- orthorhombic ordered Cs₀.₇₅K₀.₂₅S (space group Pmm2): r2SCAN+rVV10 D_calc 2.98 g/cm^3, energy above the convex hull of competing phases 34 meV atom⁻¹, E_coh per atom 3.06 eV/atom
- monoclinic PbZrO₄ (space group P2/c): r2SCAN+rVV10 D_calc 7.70 g/cm^3, energy above the convex hull of competing phases 39 meV atom⁻¹, E_coh per atom 5.76 eV/atom
- CaCdSn (space group P-62m): rev-vdW-DF2 D_calc 5.73 g/cm^3, energy above the convex hull of competing phases 12 meV atom⁻¹, N(EF) 0.16 per eV per atom
- Sr2CuFeO3S (space group P4/nmm): r2SCAN D_calc 5.26 g/cm^3, energy above the convex hull of competing phases -5 meV atom⁻¹, E_coh per atom 5.07 eV/atom
- rhombohedral CuNi₂Mn₃(PO₄)₆ (space group R3): r2SCAN D_calc 3.72 g/cm^3, energy above the convex hull of competing phases 54 meV atom⁻¹, E_coh per atom 5.10 eV/atom
- rhombohedral MgSnF₆ (magnesium hexafluorostannate) (space group R3̄), spin polarization neglected: r2SCAN D_calc 4.00 g/cm^3, E_coh per atom 4.43 eV/atom
- tetragonal AgGa₃As₂Se₂ (space group P4̄m2): r2SCAN+rVV10 D_calc 5.51 g/cm^3, energy above the convex hull of competing phases 18 meV atom⁻¹, E_coh per atom 3.43 eV/atom
- rhombohedral Pt₃Cd₂ (space group R32): r2SCAN D_calc 13.52 g/cm^3, energy above the convex hull of competing phases 363 meV atom⁻¹, E_coh per atom 3.81 eV/atom, N(EF) 0.63 per eV per atom
- orthorhombic Ba₂Au₃Si (space group Imm2): r2SCAN+rVV10 D_calc 9.04 g/cm^3, energy above the convex hull of competing phases 30 meV atom⁻¹, E_coh per atom 4.16 eV/atom, N(EF) 0.45 per eV per atom
- cubic Mo₃Zn₃N (space group Fd3̄m): HSE06 D_calc 9.32 g/cm^3, energy above the convex hull of competing phases 2 meV atom⁻¹
- inverse perovskite Sc₃InN: r2SCAN D_calc 4.94 g/cm^3, energy above the convex hull of competing phases -113 meV atom⁻¹, N(EF) 0.47 per eV per atom
- BiPd2Te2 (space group P63/mmc): rev-vdW-DF2 D_calc 9.32 g/cm^3, energy above the convex hull of competing phases 17 meV atom⁻¹, N(EF) 0.55 per eV per atom